Simulation summary

Compound	Symmetry	Case	Theory	Lattice strain Δd/d_0 of the (0001) planes [%]
TaNbC2	R-3m	-0.5% biaxial strain in the (0001) plane	DFT (LDA)	0.384
BaAl2B2O7	R32	-3% biaxial strain in the (0001) plane	DFT-PBEsol	3.654
GeBi2Sb2I2	R-3m	-0.8% biaxial strain in the (0001) plane	rev-vdW-DF2	0.671
MgZn7S6Se2	P3m1	-3% biaxial strain in the (0001) plane	DFT (r2SCAN)	2.000
Bi2MnFeO6	R3	+3% biaxial strain in the (0001) plane	DFT-PBEsol	-3.751
wurtzite AlSb	P63mc	+0.75% biaxial strain in the (0001) plane	DFT-PBEsol	-0.364
NiAs-type TiAs	P63/mmc	+1.6% biaxial strain in the (0001) plane	DFT (r2SCAN)	-1.460
WNb3S7Se	P3m1	+1% biaxial strain in the (0001) plane	PBE+D3(BJ)	-0.319
MgAl₂SiO₆	P3̄m1, no. 164	+3% (0001) biaxial strain	PBE+D3(BJ)	-2.436
Li16Nb2N8O	R-3	-1.6% biaxial strain in the (0001) plane	DFT-PBE	1.458
HfTiSi₂C₄	P3m1, no. 156	-1.5% (0001) biaxial strain	DFT-PBE	0.796
In₂Ga₃Sb₅	R3m, no. 160	-1% (0001) biaxial strain	DFT-PBE	0.542